First-principles data

## K3TlTe2 in #72
r2SCAN+rVV10 results
centroid of the occupied Te 5s PDOS (E_VBM = 0): -9.86 eV
Te 5p electron count per atom (filled states): 5.0
centroid of the occupied Te 5p PDOS (E_VBM = 0): -1.34 eV